DFT results

Task: estimate the DFT-r2SCAN result for hexagonal Ru (No. 194) (pulled along [0001] under a steady isostatic pressure of 8 GPa, otherwise free to deform, stress and strain zeroed after pressurization) (remark: past the first instability in r2SCAN).
Answer: frequency of the softest non-translational phonon mode in a small supercell under 10% tensile strain (negative values denote imaginary modes) -2.75 THz and frequency of the softest non-translational phonon mode in a small supercell under 15% tensile strain (negative values denote imaginary modes) -4.54 THz

Task: estimate the DFT-r2SCAN result for hexagonal Al1 N1 (No. 186) (wurtzite phase, under uniaxial tensile stress in the [10-10] direction).
Answer: frequency of the softest non-translational phonon mode in a small supercell under 15% tensile strain (negative values denote imaginary modes) 5.64 THz

Task: estimate the DFT-r2SCAN result for cubic N1 Ti1 (No. 225) (under [110] uniaxial compressive stress).
Answer: min. phonon freq. (14% compressive strain, small-supercell q-points, excl. Γ acoustic modes, imaginary if < 0) 5.24 THz and min. phonon freq. (18% compressive strain, small-supercell q-points, excl. Γ acoustic modes, imaginary if < 0) 4.05 THz

Task: estimate the DFT-r2SCAN result for cubic Rh (No. 225) (one-dimensional strain normal to (111), laterally clamped) (remark: run without spin, though a magnetic state lies lower at the highest stress).
Answer: frequency of the softest non-translational phonon mode in a small supercell under 9% tensile strain (negative values denote imaginary modes) 0.94 THz